Compound & Case & Method & Length of the Hf–N bond that is cleaved in the reaction [Å] & Hf–N Mayer BO (bond cleaved in the reaction) & Length of the B–H bond that is cleaved in the reaction [Å] & B–H Mayer BO (bond cleaved in the reaction) & Hf–H distance (bond formed in the reaction) [Å] & Mayer bond order of the Hf–H bond formed in the reaction \\
\hline
intermediate of the gas-phase ligand exchange Hf(N(CH3)2)3Cp + BH3 → HfH(N(CH3)2)2Cp + BH2N(CH3)2 & in the singlet state, with the new bonds and those yet to be cleaved & ωB97X-D3(BJ) & 2.32 & 0.46 & 1.25 & 0.75 & 2.22 & 0.20 \\